{"compound": "orthorhombic La2CoAg3Si4", "space_group": "C222, #21", "method": "PBEsol", "remark": "not the ground state", "mixing enthalpy with respect to I4/mmm LaAg2Si2 and I4/mmm LaCo2Si2 [meV/atom]": 58.19, "Poisson's ratio (Hill)": 0.281, "speed of sound (longitudinal, polycrystalline) [km s⁻¹]": 5.202, "isotropic aggregate V_S [km s⁻¹]": 2.869, "Debye temperature (elastic) [K]": 361.8}